Simulation summary

compound  symmetry  method  bulk modulus [GPa]
trigonal Al₄Mg₃As₆S₈Cl₂  P3̄m1  r2SCAN+rVV10  33